Calculated properties

LaYTa$_2$O$_8$ [C2], neutral Cu interstitial, relative to the pure elements, supercell of 24 atoms by PBEsol => E$_{form}$ 4.11 eV
ordered Ge$_{0.25}$Si$_{0.75}$ [R3m], neutral vacancy on the Si sublattice (next to 3 Ge and 1 Si), Si-rich limit, 28-atom supercell by r2SCAN (remark: doubtful: it includes the strain energy of another functional's geometry) => E$_{form}$ 3.58 eV